Computed values

gaseous Se(NHMe)(NEtMe) (name: (ethylmethylamido)(methylamido)selenium) was studied in PBE0-D3(BJ)//ωB97X-D3(BJ) (remark: not checked against measurements; the ion is at best metastable), where its adiabatic ionisation energy equals 7.05 eV, its adiabatic electron affinity EA_ad (anion fragments into a weakly bound complex) equals -0.12 eV and its anion VDE (anion is a weakly bound complex of fragments) equals 2.06 eV.

Within ωB97M-V//ωB97X-D3(BJ), gaseous Mn(CO)2(N2) (name: dicarbonyl(dinitrogen)manganese) (remark: not checked against measurements) is found to have an adiabatic ionisation energy of 5.99 eV.

Within CCSD(T)//ωB97X-D3(BJ), gaseous GaH(NMe2)2 (name: bis(dimethylamido)hydridogallium) (remark: not checked against measurements) is found to have an adiabatic ionisation energy of 7.54 eV.

Within CCSD(T)//ωB97X-D3(BJ), gaseous Nb(NH2)5 (name: pentaamidoniobium) (remark: not checked against measurements) is found to have an adiabatic ionisation energy of 7.58 eV, an adiabatic EA of 0.67 eV and an anion vertical electron detachment energy (VEDE) of 1.20 eV.

gaseous TiCl3(NMe2) (name: trichloro(dimethylamido)titanium) was studied in CCSD(T)//ωB97X-D3(BJ) (remark: not checked against measurements; the ion is at best metastable), where its adiabatic ionisation energy equals 8.88 eV.

gaseous SbCl2(NEtMe) (name: dichloro(ethylmethylamido)antimony) was studied in CCSD(T)//ωB97X-D3(BJ) (remark: not checked against measurements; the ion is at best metastable), where its adiabatic ionisation energy equals 8.13 eV.

gaseous [ZnF2]2 (name: zinc difluoride dimer) was studied in PBE0-D3(BJ)//ωB97X-D3(BJ) (remark: not checked against measurements; this method's vertical and adiabatic electronic energies are in an impossible order, so at least one is poor), where its adiabatic ionisation energy to the rearranged cation equals 12.48 eV.

gaseous Zr(SiH3)(NMe2)2 (name: bis(dimethylamido)(silyl)zirconium) was studied in ωB97M-V//ωB97X-D3(BJ) (remark: not checked against measurements), where its adiabatic ionisation energy equals 5.79 eV.